Na3PuO4 in Fmmm by PBEsol => magnetic moment 0.38 Bohr magnetons per atom
C8H32B6CrO2 in P21/c by DD-PBE0 (remark: not the ground state; doubtful: the run may have ended in a false, metastable or unconverged electronic or spin state) => magnetic moment 0.04 Bohr magnetons per atom
Fe7Pd9 in I4/mmm, +1% (110) biaxial strain, out-of-plane dimension fixed by HSE06 (remark: not the ground state) => magnetic moment 0.26 Bohr magnetons per atom
VMnIrNi in Pmmm by N12 (remark: doubtful) => magnetic moment 0.30 Bohr magnetons per atom
Ag3Mn3VS8 in R-3m, +1.5% (0001) biaxial strain by HISS => magnetic moment 0.87 Bohr magnetons per atom
Fe2NiB in I-4 by r²SCAN+rVV10 => magnetic moment 1.38 Bohr magnetons per atom
CsNiRhCl6 in P-31m, +4.5% shear strain between [11-20] and [1-100] by LDA => magnetic moment 0.22 Bohr magnetons per atom
Sr2NiO3I in P4/nmm by AM05 => magnetic moment 0.13 Bohr magnetons per atom
Mo2InGaO8 in Imm2, at 5 GPa by WC => magnetic moment 0.15 Bohr magnetons per atom
SnB2MoO6 in R-3 by HSE06 => magnetic moment 0.20 Bohr magnetons per atom
HfTiVTe6 in P3m1, -0.8% (0001) biaxial strain by TM => magnetic moment 0.14 Bohr magnetons per atom
FeIr6Cu in P4/mmm, -1.2% strain applied along the [110] axis by SOGGA => magnetic moment 0.00 Bohr magnetons per atom
Mn4Co2GaSi in P-4m2, +2.4% biaxial strain in the (001) plane by r2SCAN (remark: doubtful: the run may have ended in a false, metastable or unconverged electronic or spin state) => magnetic moment 1.74 Bohr magnetons per atom
NpAlGa in P3m1 by PBEsol+SOC => magnetic moment 1.02 Bohr magnetons per atom
CoAuAl in F-43m by optB88-vdW (remark: not the ground state) => magnetic moment 0.47 Bohr magnetons per atom
Y3TiAl2O9 in P-3m1, at the lattice parameters of La3TiAl2O9 by PBEsol => magnetic moment 0.04 Bohr magnetons per atom
LiLu2FeO6 in R-3, parallel spin alignment by r2SCAN => magnetic moment 0.30 Bohr magnetons per atom
MoFe2AuN in P4/mmm by mBEEF => magnetic moment 1.04 Bohr magnetons per atom
MoFe3 in Cmcm by PBEsol => magnetic moment 1.31 Bohr magnetons per atom
NiRu3Co2 in Amm2, +1.5% biaxial strain in the (100) plane by r2SCAN => magnetic moment 0.68 Bohr magnetons per atom
VOCl2 in C2/m, on the lattice of NbOCl2 by r²SCAN+rVV10 => magnetic moment 0.25 Bohr magnetons per atom
Fe3Co3Cu4 in P3m1, on the lattice of Fe3Co3Pd4 by HSE12s => magnetic moment 1.66 Bohr magnetons per atom
Co3Cu3Al2 in Amm2, +1.5% (001) biaxial strain by PBEsol (remark: doubtful) => magnetic moment 0.29 Bohr magnetons per atom
MnNi7 in Fm-3m, at 8 GPa by r2SCAN => magnetic moment 1.03 Bohr magnetons per atom